Computed values

Task: estimate the r2SCAN+rVV10 result for Si(111), with one H on each top Si atom, after adsorbing 1.7 H per nm² (1.15 nm² cell) (remark: a rebuilt layer, which a real surface needn't reach; from a provisional projection).
Answer: average ICOHP of the H-Si bonds for added H coordinated to 1 Si -6.06 eV and average H–Si ICOBI of added H atoms coordinated to 1 Si 0.90